With r²SCAN, we obtain for an O atom (bonded to 1 In, 1 Ga and 1 Zn; to 2 In, 1 Ga and 1 Zn without the defect; 1.85 Å from the defect) at interstitial H (charge +1; as a hydroxyl; nearest metals Zn at 2.4 Å, In at 2.5 Å, Zn at 2.8 Å, Zn at 2.9 Å and Ga at 3.2 Å) in reduced-density amorphous InGaZnO4 (ρ = 4.75 g cm⁻³) (remark: such values missed their lab check; a learned potential made the glass; includes a lasting rearrangement of the glass) a ¹⁷O QCC (C_Q) of 3.26 MHz and an asymmetry η_Q of the quadrupole coupling tensor of 0.21. Calculations on an O atom (bonded to 1 In, 1 Ga and 1 Zn; 3.15 Å from the defect) at interstitial H (charge -1; as a hydroxyl; nearest metals Ga at 2.3 Å, In at 2.5 Å, In at 2.7 Å, In at 2.9 Å and Zn at 3.2 Å) in amorphous mixed oxide of indium, gallium and zinc in the atomic proportions 2:2:1 with r²SCAN (remark: such values missed their lab check; a learned potential made the glass; metals trap two of the electrons, and in HSE06 such forms are almost never as stable as charge +1) yield a ¹⁷O QCC (C_Q) of -5.94 MHz and an asymmetry η_Q of the quadrupole coupling tensor of 0.81. With LAK on r²SCAN geometries, we obtain for an O atom (bonded to 2 In and 1 Ga; 3.16 Å from the defect) at interstitial H (charge -1; as H on metal; nearest metals In at 1.8 Å, Ga at 2.7 Å, In at 2.8 Å, Ga at 2.9 Å and Ga at 3.1 Å) in amorphous In-Ga mixed oxide with a molar In-to-Ga ratio of 1:1 (remark: such values missed their lab check; a learned potential made the glass; usually not the lowest form at this charge) a ¹⁷O QCC (C_Q) of 4.81 MHz. With LAK on r²SCAN geometries, we obtain for an O atom (bonded to 2 In and 1 Ga; 2.74 Å from the defect) at an O vacancy (charge 0; the missing O was bonded to 2 Ga and 1 Zn; nearest metals Zn at 1.5 Å, Ga at 1.6 Å, Ga at 2.3 Å, Ga at 2.5 Å and Ga at 3.4 Å) in amorphous In-Ga-Zn oxide (In:Ga:Zn = 2:1:1) (remark: such values missed their lab check; a learned potential made the glass) a ¹⁷O QCC (C_Q) of 3.23 MHz. With r²SCAN, we obtain for an O atom (neighbours Ga at 1.82 Å (which has 4 O), Zn at 1.93 Å (4 O), Zn at 1.93 Å (4 O); 3.33 Å from the defect) at an O vacancy holding one H (charge +1; as H on metal; the missing O was bonded to 1 Ga and 3 Zn; nearest metals Ga at 1.8 Å, Zn at 1.9 Å, Zn at 2.4 Å, Zn at 3.0 Å and Zn at 3.2 Å) in amorphous Ga-Zn mixed oxide with a molar Ga-to-Zn ratio of 1:2 (remark: such values missed their lab check; a learned potential made the glass; the sign means little, as η is near 1) a ¹⁷O QCC (C_Q) of 4.45 MHz and an asymmetry η_Q of the quadrupole coupling tensor of 0.99.